r²SCAN+rVV10 gives Cs2TlSbI6 (I4/m) a calculated band gap of 1.1 eV.
r2SCAN predicts that NbVO₅ (P4/n, #85) has a net magnetic moment of 0.0 μB per atom.